* C14H8N2O4 [Pc]: r2SCAN+rVV10 N 2p orbital occupancy per atom 3.6, band center ε_2p − E_VBM of occupied N states -4.71 eV
* Y2Pd3Zn [P63/mmc]: DFT-r2SCAN PDOS(EF) of yttrium 4d orbitals per eV per atom of Y 0.79, PDOS(EF) of palladium 4d orbitals per eV per atom of Pd 0.20, PDOS(EF) of zinc 3d orbitals per eV per atom of Zn 0.010
* CuFeCrTe4 [P4122]: DFT-r2SCAN electric field gradient Vzz at Cu -0.42 ×10²¹ V/m², (Vxx − Vyy)/Vzz at the Cu site 0.95, magnitude of CQ(Cu) 2.24 MHz, highest nuclear quadrupole resonance frequency of copper 1.28 MHz, electric field gradient Vzz at Fe -11.7 ×10²¹ V/m², (Vxx − Vyy)/Vzz at the Fe site 0.23
* PbBiFeTiO6 [Imm2]: r2SCAN+U Bi 6p orbital occupancy per atom 1.3, band center ε_6p − E_VBM of occupied Bi states -3.97 eV, Fe 3d orbital occupancy per atom 5.7, band center ε_3d − E_VBM of occupied Fe states -5.69 eV, Ti 3d orbital occupancy per atom 1.9, band center ε_3d − E_VBM of occupied Ti states -3.59 eV
* LaMg5Ir2 [Immm]: DFT-r2SCAN unscreened Drude plasma frequency ħω_p 4.21 eV, minimum Drude plasma frequency over polarization directions 4.04 eV, lowest plasmon energy 11.81 eV, quasi-static Q_LSPR (−ε1/ε2) at 633 nm 0.47, total solar absorptance of an opaque surface 35 %, visible transmittance T_vis at a film thickness of 10 nm 30 %
* BaMg4Sn2 [P42/mnm]: DFT-r2SCAN shear modulus G 23.8 GPa, Young's modulus (Y) 59.7 GPa, Poisson's ratio σ 0.25, ρ_calc 4.06 g/cm^3, bulk modulus B 40.5 GPa, universal elastic anisotropy index 0.20
* MgMn5Rh6 [Immm]: DFT-r2SCAN mean Mg Bader volume 5.0 Å³, mean Mn Bader volume 10.6 Å³, mean Rh Bader volume 18.5 Å³
* AuGaSn2 [R3m]: DFT-r2SCAN average volume per atom 23.9 Å^3/atom
* Ca3Mg2Rh [C2/c]: DFT-r2SCAN Rh 4d orbital occupancy per atom 9.0, barycentre of the filled part of the Rh 4d band referenced to the Fermi energy -1.91 eV
* LiEu2(CN2)Br3 [Fd-3m]: r2SCAN shifted to the HSE06 gap long-wavelength index of refraction 1.92, high-frequency dielectric constant ε∞ 3.68, n(589 nm) 1.98, constringence 18, direct absorption edge (α = 1 μm⁻¹) 3.15 eV, calculated onset energy in excess of the band gap Eg 0.05 eV
* LaPdPtGe2 [P4/nmm]: DFT-r2SCAN product of resistivity and electron mean free path along the least favourable axis 51.5 ×10⁻¹⁶ Ω m²
* Th4AmO10 [I4/mmm]: DFT-r2SCAN unscreened Drude plasma frequency ħω_p 0.87 eV, minimum Drude plasma frequency over polarization directions 0.01 eV, lowest plasmon energy 0.66 eV, width of the transparency window above the plasmon 3.67 eV, total solar absorptance of an opaque surface 86 %, visible transmittance T_vis at a film thickness of 10 nm 91 %
* Ba11Os4O24 [I41/a]: DFT-HSE06 calculated E_gap 1.33 eV
* Sr5Rh2 [C2/c]: DFT-r2SCAN stiffness matrix element C11 41.8 GPa, stiffness matrix element C12 16.4 GPa, stiffness matrix element C13 19.0 GPa, stiffness matrix element C22 41.0 GPa, stiffness matrix element C23 22.0 GPa, stiffness matrix element C33 49.3 GPa
* CrNbO4 (chromium orthoniobate) [C2/m]: r2SCAN+U mean Cr Bader volume 7.8 Å³, mean Nb Bader volume 9.6 Å³, mean O Bader volume 14.1 Å³
* Cs2CaCdBr6 [P-3m1]: r2SCAN+rVV10 ⟨q_Bader⟩(Cs) 0.87 e, ⟨q_Bader⟩(Ca) 1.53 e, ⟨q_Bader⟩(Cd) 1.04 e, ⟨q_Bader⟩(Br) -0.72 e